Computed values

Ge4 Ni3 Pd1 [Pm, monoclinic], -3% uniaxial strain parallel to [100] / LDA / density of states within about 0.2 eV of the Fermi level: 0.334 states/eV per atom